DFT results

Si-doped, O-deficient polar orthorhombic Pca2_1 ZrO₂ with Si on 6.25% of cation sites and uncompensated vacancies on 3.12% of O sites, zero stress, one Zr₃₀Si₂O₆₂ SQS supercell, coherent switching, oxygen moving across the cation planes, Pbcm pathway | HSE06 on r2SCAN+rVV10 geometries (remark: not checked against measurements) | switching barrier: 201.7 meV per formula unit
polar orthorhombic (Pca21) Hf₀.₅Zr₀.₅O₂ with La on 6.25% of the cation sites and F on 3.12% of the anion sites, zero stress, one Hf₁₅Zr₁₅La₂O₆₂F₂ SQS supercell, coherent switching, oxygen moving across the cation planes, Pbcm pathway | HSE06 on r2SCAN+rVV10 geometries (remark: not checked against measurements) | switching barrier: 177.0 meV per formula unit
Hf₀.₅Zr₀.₅O₂ (polar orthorhombic, Pca2_1) co-doped with La on 6.25% and Ti on 3.12% of cation sites, with charge-compensating vacancies on 1.56% of the O sublattice, fully relaxed at zero stress, one Zr₁₅Hf₁₄La₂TiO₆₃ special quasirandom structure, uniform switching path that exchanges the polar and spacer layers | HSE06 on r2SCAN+rVV10 geometries (remark: not checked against measurements) | switching barrier: 33.4 meV per formula unit
orthorhombic Pca2₁ HfO₂, (101) film under +2% biaxial strain, lowest of the unconstrained polarization-reversal paths found, 32 f.u. reversed | r2SCAN+rVV10 (remark: not checked against measurements) | switching barrier: 54.4 meV per formula unit
Gd-substituted polar orthorhombic Hf₀.₅Zr₀.₅O₂ with Gd on 6.25% of cation sites and 1.56% of the O sites vacant to compensate it, biaxially strained (-1%) (111) film, single Hf₁₅Zr₁₅Gd₂O₆₃ SQS, coherent polarization reversal, O-crossing path through Pbcm (cation planes traversed) | DFT (PBEsol) (remark: not checked against measurements) | switching barrier: 139.8 meV per formula unit | energy of the reversed state relative to the start, with the dopants left in place: 6.7 meV per formula unit | spontaneous polarization (half the charge switched along c): 65.3 μC/cm²
titanium-doped HfO₂ in the polar Pca2_1 phase, Ti on 6.25% of cation sites, film orientation (111), biaxial strain -3%, one Hf₃₀Ti₂O₆₄ SQS, switching path: uniform, polar ↔ spacer layer swap | DFT-LDA (remark: not checked against measurements) | switching barrier: 47.1 meV per formula unit | energy of the reversed state relative to the start, with the dopants left in place: 0.0 meV per formula unit | spontaneous polarization (half the charge switched along c): 64.2 μC/cm²
Sr-substituted polar orthorhombic ZrO₂ with Sr on 3.12% of cation sites and 1.56% of the O sites vacant to compensate it, (111) film, -2% biaxial strain, Zr₃₁SrO₆₃ SQS cell, homogeneous polarization switching via the tetragonal phase | r2SCAN meta-GGA (remark: not checked against measurements) | switching barrier: 43.5 meV per formula unit | energy of the reversed state relative to the start, with the dopants left in place: 34.1 meV per formula unit | spontaneous polarization (half the charge switched along c): 49.5 μC/cm²
wurtzite-type Al₀.₆₇Sc₀.₃₃N with calcium substituted on 2.08% and hafnium on 2.08% of the cation sites, zero stress, single Al₃₀Sc₁₆HfCaN₄₈ SQS, lowest-energy unconstrained switching path found, 48 f.u. reversed | DFT (PBEsol) (remark: not checked against measurements; its saddle is one of uniform reversal) | switching barrier: 40.3 meV per formula unit
wurtzite ZnO with 33.3% Cd on the cation sublattice, zero stress, single Zn₃₂Cd₁₆O₄₈ SQS, homogeneous polarization switching via the nonpolar h-BN-like phase | HSE06 on r2SCAN+rVV10 geometries (remark: not checked against measurements) | switching barrier: 113.9 meV per formula unit
germanium-doped Hf₀.₅Zr₀.₅O₂ in the polar Pca2_1 phase, Ge on 6.25% of cation sites, (111) film, -2% biaxial strain, one Hf₁₅Zr₁₅Ge₂O₆₄ SQS, lowest-barrier unconstrained switching path found, 32 f.u. | DFT (PBEsol) (remark: not checked against measurements; the path passes a structure below both polar states) | switching barrier: 1.2 meV per formula unit
Sc-substituted polar orthorhombic Hf₀.₅Zr₀.₅O₂ with Sc on 6.25% of cation sites and 1.56% of the O sites vacant to compensate it, film orientation (111), biaxial strain +1%, one Hf₁₅Zr₁₅Sc₂O₆₃ SQS, switching path: uniform, polar ↔ spacer layer swap | DFT (PBEsol) (remark: not checked against measurements) | switching barrier: 43.4 meV per formula unit | energy of the reversed state relative to the start, with the dopants left in place: 9.6 meV per formula unit | spontaneous polarization (half the charge switched along c): 48.1 μC/cm²
Lu-substituted polar orthorhombic Hf₀.₅Zr₀.₅O₂ with Lu on 6.25% of cation sites and 1.56% of the O sites vacant to compensate it, σ = 0, Hf₁₅Zr₁₅Lu₂O₆₃ SQS (one configuration), homogeneous P reversal through P4_2/nmc | HSE06 on r2SCAN+rVV10 geometries (remark: not checked against measurements) | switching barrier: 44.3 meV per formula unit
Ca-substituted polar orthorhombic ZrO₂ with Ca on 3.12% of cation sites, having compensating vacancies on 1.56% and uncompensated vacancies on 1.56% of its O sites, zero stress, single Zr₃₁CaO₆₂ SQS, lowest-energy unconstrained switching path found, 32 f.u. reversed | DFT-LDA (remark: not checked against measurements; a path that begins at a vacancy wasn't tried) | switching barrier: 26.6 meV per formula unit
Y-substituted polar orthorhombic Hf₀.₅Zr₀.₅O₂ with Y on 6.25% of cation sites and 1.56% of the O sites vacant to compensate it, (001) film, -2% biaxial strain, one Hf₁₅Zr₁₅Y₂O₆₃ SQS, lowest-barrier unconstrained switching path found, 32 f.u. | r2SCAN meta-GGA (remark: not checked against measurements; the path passes a structure below both polar states) | switching barrier: 28.8 meV per formula unit
wurtzite GaN doped with Sc (41.7% of all cation sites), with the dopants restricted to alternating c-planes, σ = 0, Ga₂₈Sc₂₀N₄₈ cell, uniform +P → layered hexagonal → −P switching | r2SCAN meta-GGA (remark: not checked against measurements) | switching barrier: 166.5 meV per formula unit | energy of the reversed state relative to the start, with the dopants left in place: 0.1 meV per formula unit
wurtzite AlN with 25% Gd on the cation sublattice, zero stress, single Al₃₆Gd₁₂N₄₈ SQS, lowest-energy unconstrained switching path found, 48 f.u. reversed | r2SCAN meta-GGA (remark: not checked against measurements) | switching barrier: 51.7 meV per formula unit
La-substituted polar orthorhombic ZrO₂ with La on 6.25% of cation sites and 1.56% of the O sites vacant to compensate it, fully relaxed at zero stress, one Zr₃₀La₂O₆₃ special quasirandom structure, uniform switching path that exchanges the polar and spacer layers | r2SCAN meta-GGA (remark: not checked against measurements) | switching barrier: 34.6 meV per formula unit | energy of the reversed state relative to the start, with the dopants left in place: 24.9 meV per formula unit | spontaneous polarization (half the charge switched along c): 42.4 μC/cm²
wurtzite-type AlN with zinc substituted on 6.25% and tungsten on 2.08% of the cation sites, zero stress, single Al₄₄Zn₃WN₄₈ SQS, lowest-energy unconstrained switching path found, 48 f.u. reversed | r2SCAN meta-GGA (remark: not checked against measurements) | switching barrier: 73.5 meV per formula unit
carbon-doped Hf₀.₅Zr₀.₅O₂ in the polar Pca2_1 phase, C on 3.12% of cation sites, fully relaxed at zero stress, one Zr₁₆Hf₁₅CO₆₄ special quasirandom structure, uniform switching path that exchanges the polar and spacer layers | HSE06 on r2SCAN+rVV10 geometries (remark: not checked against measurements) | switching barrier: 74.6 meV per formula unit
ZrO₂ (polar orthorhombic, Pca2_1) co-doped with Gd on 12.5% and Ti on 6.25% of cation sites, with charge-compensating vacancies on 3.12% of the O sublattice, zero stress, one Zr₂₆Gd₄Ti₂O₆₂ SQS supercell, coherent switching, oxygen moving across the cation planes, Pbcm pathway | r2SCAN+rVV10 (remark: not checked against measurements; the polar phase is strongly distorted) | switching barrier: 132.7 meV per formula unit | energy of the reversed state relative to the start, with the dopants left in place: 45.0 meV per formula unit | spontaneous polarization (half the charge switched along c): 69.8 μC/cm²
wurtzite ZnO with Mg on 33.3% of the cation sites, (0001) film at +1% biaxial strain, one quasi-random Zn32Mg16O48 cell, lowest unconstrained path found for polarization reversal in 48 formula units | r2SCAN+rVV10 (remark: not checked against measurements) | switching barrier: 56.2 meV per formula unit
wurtzite Al0.67Sc0.33N with La on 16.7% of the cation sites, (0001) film at -3% biaxial strain, one quasi-random Al24Sc16La8N48 cell, uniform polarization reversal through the layered hexagonal structure | r2SCAN meta-GGA (remark: not checked against measurements) | switching barrier: 375.3 meV per formula unit | energy of the reversed state relative to the start, with the dopants left in place: 0.6 meV per formula unit | spontaneous polarization (half the charge switched along c): 112.5 μC/cm²
wurtzite Al₀.₇₅Sc₀.₂₅N with 8.33% B on the cation sublattice, (0001) film, -2% biaxial strain, one Al₃₂Sc₁₂B₄N₄₈ SQS, lowest-barrier unconstrained switching path found, 48 f.u. | r2SCAN+rVV10 (remark: not checked against measurements) | switching barrier: 57.0 meV per formula unit
wurtzite-type Al₀.₆₇Sc₀.₃₃N containing O at 6.25% of anion sites and charge-balancing cation vacancies at 2.08% of cation sites, zero stress, single Al₃₁Sc₁₆N₄₅O₃ SQS, lowest-energy unconstrained switching path found, 48 f.u. reversed | DFT (PBEsol) (remark: not checked against measurements) | switching barrier: 58.2 meV per formula unit